Computed values

HSE06 gives Ag₂SrSiSSe₃ (P1, triclinic) a me* of 0.21 m₀.

r2SCAN gives LiAlS2 (P-3m1) a me* of 0.44 m₀.

SCAN+rVV10 gives AlRbSiO₄ (I-4, tetragonal) a me* of 0.50 m₀.

N12 predicts that K₂RbAgOI₂ (I4mm, tetragonal) has a me* of 0.39 m₀.

PBEsol gives PbCuY₃S₇ (P6₃, hexagonal) a me* of 0.47 m₀.

LDA gives ScBaF₅ (P4/mmm, tetragonal) a me* of 3.03 m₀.

r2SCAN predicts that MgCd2ZnO4 (P3m1) has a me* of 0.17 m₀.

r2SCAN gives BeCN2 (I-4m2) a me* of 0.74 m₀.